Computed values

We ran PBE on NbSbO5 in Cc, No. 9 and found that its lattice constant a is 13.08 Å, its lattice constant b is 4.882 Å, its lattice constant c is 5.509 Å, its density is 5.710 g/cm³, its mean distance to the nearest neighbour is 1.924 Å and its β of the conventional cell is 103.0 °.
We ran HSE06@PBE on SnGeS2Se2 in C2/m, No. 12 and found that its calculated band gap is 0.82 eV.
When the (11-20) surface of tungsten dinitride in P6_3/mmc, No. 194 (5.9 Å slab) is calculated with PBE, the work function is 3.93 eV.
When the (100) surface of Ti5C2N3 in C2/m (17.5 Å film) is calculated with PBE, the surface energy is 3.84 J/m2.
When a neutral Ti-on-Mo antisite in TiMoN2 in P-6m2 (36-atom cell, from the pure elements) is calculated with PET-OMat-S (machine-learned potential), the formation energy is -2.51 eV.
We ran PBE+D3(BJ) on the (10-10) surface of B4 magnesium selenide (18.3 Å slab) and found that its electron affinity is 3.59 eV.
We ran PBE on S incorporated on the Cl sublattice (next to 2 Li and 4 Na) in Na4Li2MnCl8 in I4/mmm, No. 139 (on 1 of 16 sublattice sites) and found that its lattice constant a is 7.860 Å, its lattice constant c is 11.08 Å, its mean distance from the doped site to its 6 nearest neighbours is 2.653 Å and its change in volume per atom is 0.948 %.
We ran PET-MAD-S 1.6 (machine-learned potential) on Pb3Se2Te in P2_1/m, No. 11 and found that its volume is 31.4 Å³/atom.
When NbMnGe4 in C2/m, No. 12 is calculated with PBE, the formation energy is -0.09 eV/atom.
We ran PBE on C substituting for N in Li4NF in I41/a (1 in 8) (remark: doubtful: it includes the strain energy of another functional's geometry) and found that its substitution energy is 3.62 eV.
We ran PBEsol on the (001) surface of Ni3Sn2Sb2 in C2/m, No. 12 (15.3 Å slab) and found that its surface energy is 0.87 J/m2.
When a neutral Ta vacancy in Ta2NbSi6 in C222 (36-atom cell, from the pure elements) is calculated with PBEsol, the formation energy is 3.66 eV.
When the (111) surface of Al3Co in Pm-3m, No. 221 (10.8 Å slab) is calculated with PW91, the density of states within about 0.2 eV of the Fermi level is 0.465 states/eV per atom.
We ran PET-MAD-S 1.6 (machine-learned potential) on Ca4F6BrCl in Pm, No. 6 and found that its shear modulus (Hill average) is 22.87 GPa, its Young's modulus (Hill average) is 58.71 GPa, its highest zone-centre vibration of the computed cell is 382.3 cm⁻¹ and its energy of mixing from Ca2F3Cl and Ca2F3Br in the R3m structure is 1.367 meV/atom.
When an ultrathin sheet of chromium sulfur bromide in Pmmn, No. 59 (layer number N = 1) is calculated with rev-vdW-DF2, the mean distance to the nearest neighbour is 2.421 Å, the height between the outermost atoms is 5.638 Å, the lattice constant a is 3.511 Å and the lattice constant b is 4.696 Å.
When the (11-20) surface of B3AlN4 in P3m1, No. 156 (6.7 Å slab) is calculated with LDA, the ionization potential is 5.67 eV.
When ScAl2InO6 in Cm, No. 8 is calculated with LDA, the volume is 10.8 Å³/atom.
We ran LDA (VWN) on AuCuIn in Cmcm, No. 63 and found that its density of states within about 0.2 eV of the Fermi level is 0.280 states/eV per atom.
We ran PET-MAD-S 1.6 (machine-learned potential) on Al3GaPBi2Sb in Cm, No. 8 and found that its volume is 28.1 Å³/atom.
We ran PBEsol on the (110) surface of D03 Fe3Ga in Fm-3m, No. 225 (6.0 Å slab) and found that its density of states within about 0.2 eV of the Fermi level is 0.929 states/eV per atom, its spin polarisation near the Fermi level is -46.23 % and its largest spin moment on one atom is 2.419 μB.
When NaCoF4 in Cmmm is calculated with PBEsol+U, the bulk modulus is 52 GPa.
When the (11-20) surface of VCrMo2N4 in P-3m1, No. 164 (5.6 Å slab) is calculated with revPBE (remark: doubtful), the density of states within about 0.2 eV of the Fermi level is 0.673 states/eV per atom.
We ran PBE on a neutral Si vacancy (site 3 of 4) in ordered W0.75Mo0.25Si2 in P2/m, No. 10 (24-atom host supercell) and found that its density of states within about 0.4 eV of the Fermi level is 0.355 states/eV per atom.
We ran r²SCAN on a substitutional P atom (site 1 of 2) in tin in P6_3/mmc, No. 194 (doped with 3.12% phosphorus) and found that its lattice constant a is 4.630 Å, its lattice constant c is 15.06 Å, its mean distance from the doped site to its 4 nearest neighbours is 2.691 Å and its change in volume per atom is -1.201 %.
When the (010) surface of GaAlAsSb in Cm, No. 8 (4.2 Å slab) is calculated with r²SCAN, the electron affinity is 3.70 eV.
When the (001) surface of Cu in Fm-3m (8.9 Å film) is calculated with BLYP, the density of states within about 0.2 eV of the Fermi level is 0.305 states/eV per atom.
We ran r²SCAN on ordered ThAs0.75P0.25 in Im-3m, No. 229 and found that its formation energy is -1.26 eV/atom.
When the (110) surface of magnesium telluride in F-43m, No. 216 (6.9 Å slab) is calculated with PBEsol+SOC, the ionization potential is 5.57 eV.
When Li incorporated on the Pd sublattice in MgCu2-type BaPd2 (on 1 of 16 sublattice sites) is calculated with r²SCAN, the substitution energy is 0.96 eV.
When Na2ZnHfO4 in C2/m is calculated with B3LYP, the calculated widest gap near the Fermi level is 5.038 eV and the calculated gap between filled and empty levels is 5.038 eV.
When a neutral Si interstitial in Zr2CSi in Pmc2_1, No. 26 (32-atom host supercell) is calculated with r²SCAN, the density of states within about 0.4 eV of the Fermi level is 0.349 states/eV per atom.
We ran PBEsol on WMo2TaN4 in P-6m2, No. 187 and found that its density of states within about 0.4 eV of the Fermi level is 0.337 states/eV per atom.